When Mg₄ZnSe₅ in R3m, rhombohedral is calculated with r2SCAN+rVV10, the D_calc is 3.66 g/cm^3, the energy above the convex hull of competing phases is 30 meV atom⁻¹ and the energy of cohesion is 3.56 eV/atom.
When DyPaO₄ in I4₁/amd, tetragonal is calculated with r2SCAN meta-GGA, the D_calc is 9.87 g/cm^3 and the energy above the convex hull of competing phases is -168 meV atom⁻¹.
When PrSn₂ in Cmmm, orthorhombic is calculated with r2SCAN meta-GGA, the D_calc is 7.13 g/cm^3, the energy above the convex hull of competing phases is 71 meV atom⁻¹ and the electronic DOS g(EF) is 0.35 per eV per atom.
When YPdPt4 in F-43m is calculated with r2SCAN meta-GGA, the D_calc is 15.39 g/cm^3, the energy above the convex hull of competing phases is -25 meV atom⁻¹ and the electronic DOS g(EF) is 0.57 per eV per atom.
We ran r2SCAN meta-GGA on Sc₄CoPd₃ in P4/mmm, tetragonal and found that its D_calc is 6.69 g/cm^3, its energy above the convex hull of competing phases is 7 meV atom⁻¹, its energy of cohesion is 4.90 eV/atom and its electronic DOS g(EF) is 0.51 per eV per atom.
We ran r2SCAN meta-GGA on Pr₂ZnBi₄ in P4̄m2, tetragonal and found that its D_calc is 9.28 g/cm^3, its energy above the convex hull of competing phases is 16 meV atom⁻¹ and its electronic DOS g(EF) is 0.31 per eV per atom.
We ran r2SCAN+rVV10 on chalcopyrite LiInTe₂ in I4̄2d, tetragonal and found that its D_calc is 4.77 g/cm^3, its energy above the convex hull of competing phases is -33 meV atom⁻¹ and its energy of cohesion is 3.05 eV/atom. In the lab, it shows a density of 4.87 g/cm³ (tetragonal).
When La₄OsSi in C2/c, monoclinic is calculated with r2SCAN meta-GGA, the D_calc is 7.23 g/cm^3, the energy above the convex hull of competing phases is 55 meV atom⁻¹, the energy of cohesion is 5.13 eV/atom and the electronic DOS g(EF) is 0.74 per eV per atom.